formula, space group, method, result
SrCd2Ge2, "I4/mmm, #139", GGA-PBEsol, electron-phonon-coupling-weighted log-average phonon energy 8.0 meV; clean-limit London penetration depth 61 nm; coherence length ξ of the defect-free superconductor 91 nm; Fermi-surface variation of the superconducting energy gap Δ 37 %; λ_ep⟨(ħω)²⟩ 119 meV²
HgIn3, "R-3m, #166", GGA-PBEsol, electron-phonon-coupling-weighted log-average phonon energy 4.0 meV; clean-limit London penetration depth 31 nm; coherence length ξ of the defect-free superconductor 165 nm; Fermi-surface variation of the superconducting energy gap Δ 23 %; λ_ep⟨(ħω)²⟩ 53 meV²
Ti3Nb3HgIn, "R3, #146", GGA-PBEsol, electron-phonon-coupling-weighted log-average phonon energy 14.0 meV; clean-limit London penetration depth 97 nm; coherence length ξ of the defect-free superconductor 8 nm; Fermi-surface variation of the superconducting energy gap Δ 50 %; λ_ep⟨(ħω)²⟩ 359 meV²
Sc2Ti2NbC2N3, "R-3m, #166", GGA-PBEsol, electron-phonon-coupling-weighted log-average phonon energy 41.2 meV; clean-limit London penetration depth 61 nm; coherence length ξ of the defect-free superconductor 222 nm; Fermi-surface variation of the superconducting energy gap Δ 37 %; λ_ep⟨(ħω)²⟩ 1213 meV²
Pt5AlP, "P4/mmm, #123", GGA-PBEsol, electron-phonon-coupling-weighted log-average phonon energy 10.4 meV; λ_ep⟨(ħω)²⟩ 42 meV²
ScHfRu2, Fm-3m, GGA-PBEsol, electron-phonon-coupling-weighted log-average phonon energy 17.3 meV; λ_ep⟨(ħω)²⟩ 59 meV²
A15 Nb3Sn, "Pm-3n, #223", GGA-PBEsol, electron-phonon-coupling-weighted log-average phonon energy 13.9 meV; clean-limit London penetration depth 91 nm; coherence length ξ of the defect-free superconductor 5 nm; Fermi-surface variation of the superconducting energy gap Δ 41 %; λ_ep⟨(ħω)²⟩ 456 meV²
cubic Laves phase YRh2, -, r²SCAN, electron-phonon-coupling-weighted log-average phonon energy 14.2 meV; r2SCAN product λ⟨ω²⟩ of EPC constant and mean square phonon frequency 77 meV²